Simulation summary

| formula | system | theory | remark | net areal density of Ni atoms added per cycle at 100 °C [atoms/nm²] | net areal density of Ni atoms added per cycle at 200 °C [atoms/nm²] | net areal density of Ni atoms added per cycle at 300 °C [atoms/nm²] | net areal density of Ni atoms added per cycle at 400 °C [atoms/nm²] |
|---|---|---|---|---|---|---|---|
| thermal ALD of Ni on Ni(111) from Ni(tmeda)Cl2, then CH3OH | doses: 10 Pa for 2 s then 100 Pa for 10 s, with 5 s purges, tmeda: tetramethylethylenediamine | a mean-field microkinetic model on optB88-vdW//rev-vdW-DF2 (worse than guessing on published processes) | this model missed its lab check; the model has no sink for the precursor's carbon, so any that stays limits growth; no growth of Ni; that may be false, as this functional puts deposition too far uphill | 0.00 | 0.00 | 0.00 | 0.033 |